Computed values

According to HSE06-D3(BJ) on r²SCAN+rVV10 geometries, a bilayer of boron phosphide on MoSSe (S-Mo-Se from the bottom) sliding from AbA Ba to AbA Cb stacking (atomic planes listed from the bottom, A/B/C for anions, layers strained to share one in-plane unit cell) (remark: not checked against measurements) has a change in the electrostatic potential step (top vacuum minus bottom vacuum) of 96.2 mV and a reversible 2D polarisation P_⊥ (half the absolute change in perpendicular dipole moment per unit area) of 0.426 pC/m.
According to HSE06-D3(BJ) on r²SCAN+rVV10 geometries, an antiparallel bilayer of CdI2-type ZnBr2 on HfSe2 sliding from AbC AcB to AbC BaC stacking (atomic planes listed from the bottom, A/B/C for anions, layers strained to share one in-plane unit cell) (remark: not checked against measurements) has a change in the electrostatic potential step (top vacuum minus bottom vacuum) of -40.5 mV and a reversible 2D polarisation P_⊥ (half the absolute change in perpendicular dipole moment per unit area) of 0.179 pC/m.
According to HSE06-D3(BJ) on r²SCAN+rVV10 geometries, HfSSe(Se-Hf-S)/ZrS₂ on sliding AbC AbC → AbC BcA, HfSSe on top and its atoms listed from the bottom (atomic planes listed from the bottom, A/B/C for anions, layers strained to share one in-plane unit cell) (remark: not checked against measurements) has a change in the electrostatic potential step (top vacuum minus bottom vacuum) of 19.3 mV and a reversible 2D polarisation P_⊥ (half the absolute change in perpendicular dipole moment per unit area) of 0.086 pC/m.
According to HSE06-D3(BJ) on r²SCAN+rVV10 geometries, a parallel MgCl₂-on-PtS₂ heterobilayer sliding from the AbC AbC to the AbC BcA configuration (atomic planes listed from the bottom, A/B/C for anions, layers strained to share one in-plane unit cell) (remark: not checked against measurements) has a change in the electrostatic potential step (top vacuum minus bottom vacuum) of -58.4 mV and a reversible 2D polarisation P_⊥ (half the absolute change in perpendicular dipole moment per unit area) of 0.259 pC/m.
At the HSE06-D3(BJ) on r²SCAN+rVV10 geometries level, an antiparallel-stacked CdI₂ bilayer (interlayer sliding, AbC AcB → AbC BaC) (stacking written from the bottom layer up, anion sites capitalized) (remark: not checked against measurements) shows a change in the electrostatic potential step (top vacuum minus bottom vacuum) of -6.5 mV and a reversible 2D polarisation P_⊥ (half the absolute change in perpendicular dipole moment per unit area) of 0.029 pC/m.